First-principles data

Task: estimate the TM result for NbRu2Pt (P4/mmm).
Answer: atomic volume 14.7 Å³/atom

Task: estimate the PBEsol result for Sr2GeO4 (I4/mmm) (+1.5% biaxial strain in the (001) plane).
Answer: atomic volume 13.2 Å³/atom

Q: What does HSE06 give for In$_4$AgAu (#123)?
A: The formation enthalpy is -0.15 eV/atom.

Task: estimate the MACE-MPA-0 (machine-learned potential) result for Zn2STe (P3m1) (+2% uniaxial strain along [11-20]).
Answer: lowest Γ-point phonon frequency excluding acoustic modes (imaginary reported as negative) 30.28 cm⁻¹